Calculated properties

Cu in Fm-3m, No. 225, coherent twin boundary with (111) as the twin plane
functional: r²SCAN
remark: rough
dilatation normal to the fault plane: 0.01 Å

thermal ALD of Ni2Si on Ni-terminated δ-Ni2Si(100) (b < a < c setting) using NiCl2 followed by Si2H6, doses: 10 Pa for 2 s then 100 Pa for 10 s, with 5 s purges
functional: a mean-field microkinetic model on RPBE//rev-vdW-DF2 (worse than guessing on published processes)
remark: this model missed its lab check; growth from the precursor alone may be false; some by-products' volatility is assumed; saturation is unsure, as dense layers rebuild the surface
minimum temperature of the ALD window, scanned from 50 to 400 °C: 50 °C
maximum deposition temperature within the ALD window, scanned from 50 to 400 °C: 50 °C

HfIrGe in Pnma, No. 62, structure optimized with r2SCAN, axes chosen so that c > a > b
functional: LAK
G/A (ballistic) across (111): 0.379 ×10¹⁵ S/m²

the gas-phase reaction Si(CH3)3(OH) → Si(CH3)2(O) + CH4
functional: r2SCAN+rVV10//PBE0-D3(BJ)
remark: the same calculation in ωB97M-V missed its lab check on main-group barriers
enthalpy of activation at 298 K for a single step: 242.0 kJ mol⁻¹